First-principles data

According to GGA-PBE, intermetallic SrNi5 (#191) has a magnetization M of 0.35 μB/atom.

According to PET-OMat-S (machine-learned potential), L11 PdPt has a mean atomic volume of 15.4 A^3/atom.